We ran ωB97M-V//ωB97X-D3(BJ) on the gas-phase ligand exchange Cu(iPr-amd) + BH3 → CuH + BH2N(C(CH3)(NCH(CH3)2))(CH(CH3)2) (iPr-amd: N,N'-diisopropylacetamidinate) (remark: not checked against measurements) and found that its reaction enthalpy at 298 K is -96.1 kJ/mol, its Gibbs energy of reaction at 100 °C and 1 bar is -94.2 kJ/mol, its Gibbs energy of reaction at 200 °C and 1 bar is -93.4 kJ/mol, its Gibbs energy of reaction at 300 °C and 1 bar is -92.6 kJ/mol and its Gibbs energy of reaction at 400 °C and 1 bar is -91.7 kJ/mol. When the gas-phase reaction Mo(O)HBr3 → MoOBr2 + HBr is calculated with ωB97M-V//PBE0-D3(BJ) (remark: not checked against measurements; unsure, as CCSD(T) disagrees), the reaction enthalpy at 298 K is 41.8 kJ/mol, the Gibbs energy of reaction at 298 K and 1 bar is -6 kJ/mol, the Gibbs energy of reaction at 500 K and 1 bar is -39 kJ/mol and the Gibbs energy of reaction at 700 K and 1 bar is -71 kJ/mol. We ran PBE0-D3(BJ) on the gas-phase reaction NbO(NMe2)3 → Nb(O)H(NMe2)2 + MeN=CH2 (remark: not checked against measurements) and found that its reaction enthalpy at 298 K is 194.9 kJ/mol and its reaction entropy at 298 K and 1 bar is 176 J/(mol K). When the gas-phase protolysis Ir(C2H4)2Cp + HCl → Ir(C2H4)2Cl + CpH is calculated with r2SCAN-D4//ωB97X-D3(BJ) (remark: the same calculation in ωB97M-V missed its lab check on transition metals' reaction enthalpies), the reaction enthalpy at 298 K is 103.2 kJ/mol. When the gas-phase reaction Ge(OiPr)2 → Ge(OH)(OiPr) + propene is calculated with r2SCAN-D4//PBE0-D3(BJ) (remark: not checked against measurements), the reaction enthalpy at 298 K is 64.6 kJ/mol. When the gas-phase reaction Mo(OEt)4 → MoH(OEt)3 + MeCHO is calculated with PBE0-D3(BJ) (remark: not checked against measurements), the reaction enthalpy at 298 K is 125.9 kJ/mol and the reaction entropy at 298 K and 1 bar is 191 J/(mol K). We ran r2SCAN-D4//ωB97X-D3(BJ) on the gas-phase abstraction Ru(cymene)(tmm) + OH → Ru(cyclo[C(C(CH3)2)CHCHC(CH3)CHCH])(tmm) + H2O (cymene: p-cymene, tmm: trimethylenemethane) (remark: the same calculation in ωB97M-V missed its lab check on transition metals' reaction enthalpies) and found that its reaction enthalpy at 298 K is -140.2 kJ/mol. When the gas-phase ligand exchange Ir(hfac)(CO)2 + AlH3 → IrH(CO)2 + AlH2(hfac) (hfac: hexafluoroacetylacetonate) is calculated with PBE0-D3(BJ)//ωB97X-D3(BJ) (remark: not checked against measurements), the reaction enthalpy at 298 K is -58.1 kJ/mol. When the gas-phase reaction Zn(OMe)2 + H2S → Zn(OMe)(SH) + MeOH is calculated with ωB97M(2)//PBE0-D3(BJ) (remark: not checked against measurements), the reaction enthalpy at 298 K is -60.9 kJ/mol. When the gas-phase reaction CH3C(O)NCH2 → CH2CO + CH2NH is calculated with CCSD(T)//PBE0-D3(BJ) (remark: not checked against measurements), the reaction enthalpy at 298 K is 119.1 kJ/mol. When the gas-phase reaction Ti(NiPr2)4 → Ti(NHiPr)(NiPr2)3 + propene is calculated with ωB97M(2)//PBE0-D3(BJ) (remark: not checked against measurements), the reaction enthalpy at 298 K is 14.3 kJ/mol. We ran optB88-vdW//PBE0-D3(BJ) on the gas-phase reaction SiI3OH → SiI2O + HI (remark: not checked against measurements) and found that its reaction enthalpy at 298 K is 211.2 kJ/mol. We ran CCSD(T)//PBE0-D3(BJ) on the gas-phase reaction PhMe → cyclo[C(CH2)CHCHCHCHCH] + H and found that its reaction enthalpy at 298 K is 375.6 kJ/mol. When the gas-phase silylation Pt(CH3)3Cp + SiH4 → Pt(SiH3)(CH3)3 + CpH is calculated with ωB97M-V//ωB97X-D3(BJ) (remark: not checked against measurements; a species has a lower, rearranged form), the reaction enthalpy at 298 K is 75.9 kJ/mol, the Gibbs energy of reaction at 100 °C and 1 bar is 62.0 kJ/mol, the Gibbs energy of reaction at 200 °C and 1 bar is 58.2 kJ/mol, the Gibbs energy of reaction at 300 °C and 1 bar is 54.3 kJ/mol and the Gibbs energy of reaction at 400 °C and 1 bar is 50.5 kJ/mol. We ran ωB97M-V//ωB97X-D3(BJ) on the gas-phase reaction CH3CH2OH + Si(CH3)(OSiH3)3 → CH4 + Si(OSiH3)3(OCH2CH3) (second reactant: a molecular model of a methyl; surface modeled: a low-k organosilicate) (remark: not checked against measurements) and found that its reaction enthalpy at 298 K is -112.4 kJ/mol, its Gibbs energy of reaction at 100 °C and 1 bar is -102.1 kJ/mol, its Gibbs energy of reaction at 200 °C and 1 bar is -98.1 kJ/mol, its Gibbs energy of reaction at 300 °C and 1 bar is -93.9 kJ/mol and its Gibbs energy of reaction at 400 °C and 1 bar is -89.4 kJ/mol. When the gas-phase reaction MoCl5 + SiH3OSiOSiH3 → Mo(SiCl(OSiH3)2)Cl4 (second reactant: a molecular model of a twofold Si, which is a silylene; surface modeled: silica) is calculated with r2SCAN-D4//ωB97X-D3(BJ) (remark: not checked against measurements; the new group bends back onto the metal, which a surface may not allow), the reaction enthalpy at 298 K is -216.0 kJ/mol.